DFT results

formula  space group  theory  average electron effective mass [m0]
monoclinic Zn₂HgIn₃P₃S₃  No. 8  WC  0.09